Compound; Space group; System; Method; Remark; Result
α-cristobalite SiO2(101) surface with 4.9 single silanol groups/nm²; -; "reaction O-SiH2I* + N2O → O-SiHI(OH)* + N2 (oxidant's insertion; following O-H* + SiH2I2 → O-SiH2I* + HI; the grafted Si is bonded to one O of the surface), simulation box cross-sectional area: 1.63 nm2"; r2SCAN+rVV10; -; "final length of the Si-O bond formed in the reaction 1.60 Å; final length of the H-O bond formed in the reaction 0.97 Å"
reaction Ru(dmbd)(CO)3* → Ru(dmbd)(CO)2* + CO* on Al-terminated RuAl(100) precovered with 14.9 Al per nm²; -; 1.61 nm² cell, dmbd: 2,3-dimethylbutadiene; r2SCAN+rVV10//rev-vdW-DF2; "the same calculation in rev-vdW-DF2 missed its lab check on clean surfaces' barriers; the saddle has no imaginary mode on a rigid slab; the surface itself rearranges; the layer is metastable; the saddle is mainly another motion than the bond's breaking"; "TS energy vs. gas-phase reactant -1.67 eV; change in apparent activation energy relative to the clean surface, both measured from the gas phase -1.18 eV"
missing oxygen atom in amorphous In-Ta oxide with an In-to-Ta atomic ratio of 5:1; -; site-averaged, N = 3, O-site neighbors: 3 In; HSE06; "a learned potential made the glass; not checked against measurements; the RPA puts such levels lower in energy; single trapped electrons weren't searched, and may be lower in hybrids; at some sites another trap is over 1 eV lower"; +2/0 transition level below the conduction band, with both charges kept at one site 0.30 eV
TiN; Fm-3m, #225; unsupported nanowire of diameter 1.58 nm with its axis along [110], made, 62 atoms per unit cell, composition Ti31N31; PBEsol on rescaled r2SCAN geometries; -; Fermi-level DOS per atom 0.318 states/(eV atom)
the reaction CO* → C* + O* on Al-terminated Ni2Al3(10-11); -; -; rev-vdW-DF2; -; "C-O bond length in the transition state (breaking bond) 2.07 Å; absolute value of the transition-state imaginary frequency, frozen slab 259 1/cm; q_ads(TS), net Bader charge -3.57 e; change in forward activation energy on including zero-point energy -0.03 eV"
amorphous In-Zn oxide (In:Zn = 1:2); -; In atom (bonded to 6 O at 2.09 to 2.30 Å), defect-free, quenched sample 4; HSE06 on r2SCAN geometries; "such values missed their lab check, which had only other elements; a learned potential made the glass"; nuclear quadrupole interaction constant C_Q(¹¹⁵In) -162 MHz
H-covered Nb(110) at a coverage of 19.6 H atoms/nm², starting from the clean surface; -; periodic surface cell, 0.92 nm² in area; RPBE//r2SCAN+rVV10; r2SCAN+rVV10 missed its lab check on level shifts; "Φ 4.17 eV; shift in work function (ΔΦ) caused by the surface modification -0.21 eV"
VSi2; P6222; free-standing 0.61 nm diameter [0001] nanowire, 15 atoms per repeat, as V5Si10, 300 K, current along the wire; RPBE on rescaled r2SCAN geometries; "not checked against measurements; partly reconstructed from the ideal cut; functionals differ widely on its moments; its moments gain little, and may vanish with more k-points"; "ballistic conductance 2.21 G₀; area-normalized ballistic conductance 0.564 ×10¹⁵ S/m²; ratio of ballistic conductance per cross-sectional area to that of the bulk 1.36; conductivity normalised by its bulk value at the same constant τ 0.977; majority-spin fraction of the ballistic conductance 42 %"
amorphous In-Ga oxide (In:Ga = 1:1); -; "In atom (bonded to 4 O; to 5 O without the defect; 2.20 Å from the defect) at an O vacancy holding one H (charge +1; as H on metal; the missing O was bonded to 2 In and 1 Ga; nearest metals Ga at 1.7 Å, In at 2.2 Å, In at 2.3 Å, In at 3.6 Å and In at 3.7 Å)"; r2SCAN; "such values missed their lab check, which had only other elements; a learned potential made the glass"; "nuclear quadrupole interaction constant C_Q(¹¹⁵In) 271 MHz; asymmetry parameter η of the electric field gradient tensor 0.17"
Ti diffusion along the coincidence interface of Rh(111) with Ti-terminated TiN(111); -; surface cell ratio 16:13, misorientation 13.9°, ε1 = -0.4% and ε2 = -0.4% in TiN; PBEsol; "the same calculation in r2SCAN missed its lab check; an idealized interface; metastable, as the host can rebuild around the defect"; energy change on segregation from the lowest-energy site in bulk Rh (negative if energetically favourable) 0.11 eV
HfO2/SiO2 gate stack on Si0.75Ge0.25(001) biaxially strained to Si; -; "Si atom (bonded to 1 O at 1.61 Å, 1 Br at 2.23 Å and 2 Ge at 2.36 to 2.37 Å; bonded to the added Br; 0.4 Å into the Si0.75Ge0.25 from the Si0.75Ge0.25/SiO2 interface at the channel's lower face) at a Si dangling bond (backed by two Ge and one O) with added Br (charge 0; 0.6 Å into the amorphous SiO2 from the Si0.75Ge0.25/SiO2 interface at the channel's lower face) in a stack"; HSE06; "one small model of the interface; the alloy is an ordered stand-in"; net charge on Si from ground-state IAO population analysis 0.82 e
non-crystalline In–Ga–Zn oxide with [In]:[Ga]:[Zn] = 1:1:4; -; "O atom (neighbours Zn at 1.92 Å (which has 4 O), Zn at 1.97 Å (4 O), Zn at 2.03 Å (3 O), Zn at 2.04 Å (4 O); 3.44 Å from the defect) at an O vacancy (charge 0; the missing O was bonded to 4 Zn; nearest metals Zn at 1.6 Å, Zn at 1.9 Å, Zn at 1.9 Å, Zn at 3.0 Å and In at 3.6 Å)"; r2SCAN with a full core hole; "such values missed their lab check; a learned potential made the glass"; "defect-induced shift of the same atom's O K-edge onset -0.19 eV; O K-edge NEXAFS centroid shift referenced to the same atom without the defect -0.31 eV"